[r2SCAN ΔSCF on r2SCAN+rVV10 geometries] (0001)-oriented α-Al2O3 with its surface hydroxylated to 15.3 bridging OH per nm², Cl atom (in Cl2HHfO; bonded to Hf; accepting an H bond from O; Cl-Hf 2.43 Å) of the adsorbed product of the step O-HfCl3* + H2O → O-HfCl2(OH)* + HCl (earlier: HfCl4 binds at O-H and loses Cl as HCl), coverage = 0.73/nm2 (remark: its lab check passed, but had no case like this; the product may have lower forms): core-level Cl 2p3/2 binding energy (from the vacuum level of the adsorbate-free surface, calibrated to one measured line) = 203.04 eV
[HSE06 ΔSCF on r2SCAN+rVV10 geometries] amorphous SiO2 with 4.1 Si-CH3 per nm², Cl atom (bonded to Si of the surface) of reacted Cl2 (split into CH3Cl (with CH3 from the slab, with no bond to the surface) and Cl (on Si)), coverage 0.69 per nm² (remark: its lab check passed, but had no case like this; one small patch, and a learned potential made the glass; other products may be lower): core-level Cl 2p3/2 binding energy (from the vacuum level of the adsorbate-free surface, calibrated to one measured line) = 205.42 eV
[HSE06 ΔSCF on r2SCAN+rVV10 geometries] AlN(0001) with 75% NH2 and 25% NH3 on the top-layer Al sites, Cl atom (bonded to Al; accepting an H bond from N) of intact adsorbed AlMe2Cl, coverage = 1.00/nm2 (remark: its lab check passed, but had no case like this; the slab has an unscreened polarization field; the slab's own field lowers the top's lines by roughly 0.55 eV against the substrate's): core-level Cl 2p3/2 binding energy (from the vacuum level of the adsorbate-free surface, calibrated to one measured line) = 202.41 eV
[PBEsol ΔSCF on r2SCAN+rVV10 geometries] HfO2(-111) (monoclinic, clean surface), Cl atom (bonded to Mo, and to Hf of the surface; one of 2 alike) of intact adsorbed MoO2Cl2, coverage = 0.76/nm2 (remark: its lab check passed, but had no case like this): core-level Cl 2p3/2 binding energy (from the vacuum level of the adsorbate-free surface, calibrated to one measured line) = 203.93 eV
[PBEsol ΔSCF on r2SCAN+rVV10 geometries] ZrO2(-111) (monoclinic, clean surface), Cl atom (bonded to 2 Zr of the surface) of reacted AlCl3 (split into AlCl2 (on O and Zr) and Cl (on Zr)), coverage = 0.75/nm2 (remark: its lab check passed, but had no case like this; other products may be lower): core-level Cl 2p3/2 binding energy (from the vacuum level of the adsorbate-free surface, calibrated to one measured line) = 203.33 eV
[r2SCAN ΔSCF on r2SCAN+rVV10 geometries] (0001) face of ruthenium with 25% of its hcp hollows filled by oxygen in a 2×2 superstructure, Cl atom (bonded to Hf, and to 2 Ru of the surface) of intact adsorbed HfCl4, coverage = 0.99/nm2 (remark: its lab check passed, but had no case like this): core-level Cl 2p3/2 binding energy (from the Fermi level, calibrated to one measured line) = 198.80 eV
[RPBE ΔSCF on r2SCAN+rVV10 geometries] bare (111)-oriented iridium surface, Cl atom (in Cl5W; bonded to W) of reacted WCl6 (split into Cl5W (on Ir) and Cl (on Ir)), coverage = 0.98/nm2 (remark: its lab check passed, but had no case like this; other products may be lower; a charge-transfer final state, so the main line may lie higher): core-level Cl 2p3/2 binding energy (from the Fermi level, calibrated to one measured line) = 197.78 eV
[PBEsol ΔSCF on r2SCAN+rVV10 geometries] CoSi2(111) without adsorbates, its outer trilayer consisting of one Co plane between two Si planes, Cl atom (bonded to Si; one of 2 alike) of intact adsorbed SiCl2, coverage = 0.91/nm2 (remark: its lab check passed, but had no case like this): core-level Cl 2p3/2 binding energy (from the Fermi level, calibrated to one measured line) = 198.98 eV
[HSE06 ΔSCF on r2SCAN+rVV10 geometries] bare amorphous InGaZnO4, Cl atom (bonded to Si, and to Zn of the surface) of intact adsorbed SiH2Cl2, coverage 0.86 per nm² (remark: its lab check passed, but had no case like this; one small patch, and a learned potential made the glass; at best metastable, as a reacted form is lower): core-level Cl 2p3/2 binding energy (from the vacuum level of the adsorbate-free surface, calibrated to one measured line) = 206.90 eV
[PBEsol ΔSCF on r2SCAN+rVV10 geometries] clean Ge(100)-p(2×2) with buckled dimers, Cl atom (bonded to Mo) of intact adsorbed MoO2Cl2, coverage = 0.78/nm2 (remark: its lab check passed, but had no case like this; less sure, as electrons probably drifted into a level that the hole pulls down): core-level Cl 2p3/2 binding energy (from the vacuum level of the adsorbate-free surface, calibrated to one measured line) = 203.31 eV
[PBEsol ΔSCF on r2SCAN+rVV10 geometries] Si(100)-(2×1), with one Cl on each dimer atom, surface Cl atom (bonded to Sn of the adsorbate; 0.3 Å below the adsorbate-free surface's top heavy atom) beside reacted Sn(NMe2)4 (split into C4H12Cl2N2Sn (with Cl2 from the slab, with no bond to the surface) and 2 × C2H6N (on Si)), coverage 0.85 per nm² (remark: its lab check passed, but had no case like this; other products may be lower): core-level Cl 2p3/2 binding energy (from the vacuum level of the adsorbate-free surface, calibrated to one measured line) = 203.92 eV
[r2SCAN ΔSCF on r2SCAN+rVV10 geometries] structurally distorted (100)-oriented cubic TaN with a bare surface, Cl atom (bonded to Al) of intact adsorbed AlCl3, coverage = 0.65/nm2 (remark: its lab check passed, but had no case like this; the thin slab distorts; the surface is metastable, as it has a lower form; the slab is probably too thin, so it may be 0.4 eV off): core-level Cl 2p3/2 binding energy (from the Fermi level, calibrated to one measured line) = 200.36 eV